Calculated properties

3C-SiC (F-43m), Sr on C's site, charge +4, no free-carrier scattering, 1e20 defects/cm³ by HSE06 (partly with r²SCAN force constants) + T-matrix and Boltzmann transport (remark: the same calculation in r2SCAN missed its lab check on dopants that give free carriers; from a small supercell, whose images affect the defect strongly; rough, as an atom is too loosely held to be harmonic) → LTC at 300 K with the defect modelled solely by its mass difference ΔM 225 W m⁻¹ K⁻¹